First-principles data

At the DD-RSH-CAM, as a correction to r2SCAN level, the (100) surface of Pb2CdTeO6 (space group P21/c) (remark: about 0.5 eV less on a face of like energy) shows an ionisation energy of the most stable surface (DD-RSH-CAM) of 6.92 eV and a depth of the DD-RSH-CAM conduction band minimum below the vacuum level of 2.75 eV.
At the DD-RSH-CAM, as a correction to r2SCAN level, InMgAgSe₃ (130) (space group C222₁) shows an ionisation energy of the most stable surface (DD-RSH-CAM) of 6.67 eV and a depth of the DD-RSH-CAM conduction band minimum below the vacuum level of 4.40 eV.